DFT results

formula & system & theory & remark & result \\
\hline
amorphous InGaZnO$_{4}$ (a-InGaZnO$_{4}$) & In atom (bonded to 5 O; 3.40 Å from the defect) at interstitial H (charge -1; as H on metal; nearest metals Zn at 1.8 Å, In at 2.0 Å, Ga at 2.8 Å, Ga at 3.1 Å and In at 3.2 Å) & HSE06 on r2SCAN geometries & such values missed their lab check, which had only other elements; a learned potential made the glass; usually not the lowest form at this charge & indium-115 quadrupolar coupling C_Q 210 MHz \\
a-InGaZnO (In:Ga:Zn = 4:2:3) & In atom (bonded to 6 O; 2.76 Å from the defect) at interstitial H (charge -1; as a hydroxyl; nearest metals Zn at 2.4 Å, Zn at 2.6 Å, Ga at 2.7 Å, In at 2.8 Å and In at 2.8 Å) & HSE06 on r2SCAN geometries & such values missed their lab check, which had only other elements; a learned potential made the glass; metals trap two of the electrons, and in HSE06 such forms are almost never as stable as charge +1 & indium-115 quadrupolar coupling C_Q -105 MHz \\
a-InGaZnO (In:Ga:Zn = 2:3:1) & In atom (bonded to 5 O; 2.50 Å from the defect) at interstitial H (charge -1; as a hydroxyl; nearest metals Zn at 2.4 Å, In at 2.5 Å, In at 2.5 Å, In at 2.6 Å and In at 2.9 Å) & LAK on r2SCAN geometries & such values missed their lab check, which had only other elements; a learned potential made the glass; metals trap two of the electrons, and in HSE06 such forms are almost never as stable as charge +1; includes a lasting rearrangement of the glass & indium-115 quadrupolar coupling C_Q 117 MHz \\
a-InGaZnO (In:Ga:Zn = 2:1:1) & In atom (bonded to 5 O; 3.60 Å from the defect) at an O vacancy (charge 0; the missing O was bonded to 1 In, 1 Ga and 1 Zn; nearest metals Ga at 1.4 Å, In at 1.8 Å, Zn at 2.0 Å, In at 3.6 Å and In at 3.8 Å) & HSE06 on r2SCAN geometries & such values missed their lab check, which had only other elements; a learned potential made the glass & indium-115 quadrupolar coupling C_Q 299 MHz \\
amorphous oxide of In and Ga in the atomic ratio 1:1 & In atom (bonded to 6 O; 3.69 Å from the defect) at interstitial H (charge -1; as H on metal; nearest metals Ga at 1.5 Å, In at 1.9 Å, In at 3.1 Å, Ga at 3.2 Å and Ga at 3.2 Å) & HSE06 on r2SCAN geometries & such values missed their lab check, which had only other elements; a learned potential made the glass; usually not the lowest form at this charge; the sign means little, as η is near 1 & indium-115 quadrupolar coupling C_Q -211 MHz \\
a-InGaZnO (In:Ga:Zn = 4:1:1) & In atom (bonded to 5 O and 1 H; to 5 O without the defect; 2.02 Å from the defect) at interstitial H (charge -1; as H on metal; nearest metals In at 1.8 Å, In at 2.0 Å, In at 2.4 Å, In at 3.2 Å and In at 3.6 Å) & DFT (r2SCAN) & such values missed their lab check, which had only other elements; a learned potential made the glass; the structure isn't a minimum in HSE06; usually not the lowest form at this charge; includes a lasting rearrangement of the glass & indium-115 quadrupolar coupling C_Q 283 MHz; asymmetry parameter η of the electric field gradient tensor 0.40 \\
amorphous oxide of In and Ga in the atomic ratio 3:1 & In atom (bonded to 5 O; 3.90 Å from the defect) at an O vacancy holding two H (charge 0; as two H on metals; the missing O was bonded to 1 In and 2 Ga; nearest metals Ga at 1.8 Å, In at 2.2 Å, Ga at 2.5 Å, Ga at 2.9 Å and Ga at 3.5 Å) & DFT (r2SCAN) & such values missed their lab check, which had only other elements; a learned potential made the glass & indium-115 quadrupolar coupling C_Q 265 MHz; asymmetry parameter η of the electric field gradient tensor 0.47 \\
amorphous In-Ga-Zn oxide (In:Ga:Zn = 3:1:2) & In atom (bonded to 6 O at 2.09 to 2.29 Å), defect-free, quenched sample 1 & r2SCAN with semicore states & such values missed their lab check, which had only other elements; a learned potential made the glass & indium-115 quadrupolar coupling C_Q -154 MHz \\
amorphous In$_{2}$O$_{3}$ (a-In$_{2}$O$_{3}$) & In atom (with a share of the trapped electrons; neighbours O at 2.05, 2.20, 2.30 and 2.50 Å; nearest metal In at 2.90 Å; 3.86 Å from the defect) at interstitial H (charge -1; as a hydroxyl; nearest metals In at 2.7 Å, In at 2.9 Å, In at 2.9 Å, In at 3.0 Å and In at 3.2 Å) & DFT (r2SCAN) & such values missed their lab check, which had only other elements; a learned potential made the glass; the structure isn't a minimum in HSE06; it may ionize in a larger cell; metals trap two of the electrons, and in HSE06 such forms are almost never as stable as charge +1; includes a lasting rearrangement of the glass & indium-115 quadrupolar coupling C_Q -340 MHz; asymmetry parameter η of the electric field gradient tensor 0.33 \\
amorphous In-Ga-Zn oxide (In:Ga:Zn = 3:1:1) & In atom (bonded to 6 O at 2.10 to 2.51 Å), defect-free, quenched sample 2 & HSE06 on r2SCAN geometries & such values missed their lab check, which had only other elements; a learned potential made the glass & indium-115 quadrupolar coupling C_Q -249 MHz \\
a-InGaZnO (In:Ga:Zn = 2:2:1) & In atom (bonded to 5 O at 2.05 to 2.15 Å), pristine structure from quench run 8 & HSE06 on r2SCAN geometries & such values missed their lab check, which had only other elements; a learned potential made the glass; the sign means little, as η is near 1 & indium-115 quadrupolar coupling C_Q 226 MHz \\
amorphous In-Ga-Zn oxide (In:Ga:Zn = 1:1:4) & In atom (bonded to 6 O; 3.61 Å from the defect) at interstitial H (charge -1; as a hydroxyl; nearest metals Ga at 2.5 Å, Zn at 2.6 Å, Zn at 2.6 Å, In at 2.6 Å and Zn at 2.7 Å) & HSE06 on r2SCAN geometries & such values missed their lab check, which had only other elements; a learned potential made the glass; it may ionize in a larger cell; metals trap two of the electrons, and in HSE06 such forms are almost never as stable as charge +1 & indium-115 quadrupolar coupling C_Q 260 MHz \\